Computed values

With N12, we obtain for CsRbLu2O4 (space group P-6m2) a hole mass (harmonic mean over directions) of 1.739 m_e.
With r2SCAN+SOC, we obtain for HfSeH2 (space group Pmn21) (-1% uniaxial strain along [100]) a volume of 11.9 Å³/atom.
Calculations on La3LuAg4O4 (space group I4mm) with optPBE-vdW yield a density of states within about 0.4 eV of the Fermi level of 0.226 states/eV per atom.
Calculations on dihafnium sulfide (space group P6_3/mmc) (+2.4% uniaxial strain along [11-20], other dimensions held) with SevenNet-l3i5 (machine-learned potential) yield an energy relative to the unstrained cell of 6.709 meV/atom and a uniaxial stress, positive in tension of 4.519 GPa.
Calculations on Ir2SbAsSe2 (space group P2_1) with PET-OMAD-S (machine-learned potential) yield a volume of 18.6 Å³/atom.
With HSE06, we obtain for ScPt2Zn (space group I4/mmm) a volume of 15.7 Å³/atom.
Calculations on Ga2AlPSb2 (space group P3m1) (-1% biaxial strain in the (10-10) plane) with PBEsol yield a density of states within about 0.2 eV of the Fermi level of 0.045 states/eV per atom, an energy relative to the unstrained cell of 1.923 meV/atom and a mean in-plane stress, positive in tension of -1.215 GPa.
Calculations on HfAlC2 (space group P4/mmm) (+2.4% uniaxial strain along [001], other dimensions held) with HISS yield a calculated band gap of 0.00 eV.
Calculations on MgAg2SiS4 (space group I-42m) (on the lattice of MgAg2GeS4) with r2SCAN yield a mean distance to the nearest neighbour of 2.303 Å and a mean distance from the Si site to its 4 nearest neighbours of 2.151 Å.
With AM05, we obtain for Hf2Te (space group I4/mmm) a density of states within about 0.2 eV of the Fermi level of 0.726 states/eV per atom and a mean Fermi velocity of 4.816 10⁵ m/s.
With HSE06, we obtain for Cd4MgZnSe5Te (space group Cm) (-2% biaxial strain in the (001) plane) a longest distance from Se to its first shell of neighbours of 2.686 Å and a strain normal to the (001) plane of 2.151 %.
Calculations on TaNb3C4 (space group Pm-3m) with HSE03 yield a density of states within about 0.2 eV of the Fermi level of 0.288 states/eV per atom.